Calculations on the gas-phase ligand-exchange reaction Zn(CH3)2 + SiH2Cl2 → Zn(CH3)Cl + SiH2ClCH3 with ωB97M-V//ωB97X-D3(BJ) (remark: not checked against measurements) yield a reaction enthalpy ΔHr (298 K) of -69.8 kJ mol⁻¹, a Gibbs free energy of the products relative to the reactants at 100 °C and 1 bar of -69.1 kJ mol⁻¹, a Gibbs free energy of the products relative to the reactants at 200 °C and 1 bar of -69.2 kJ mol⁻¹, a Gibbs free energy of the products relative to the reactants at 300 °C and 1 bar of -69.3 kJ mol⁻¹ and a Gibbs free energy of the products relative to the reactants at 400 °C and 1 bar of -69.4 kJ mol⁻¹.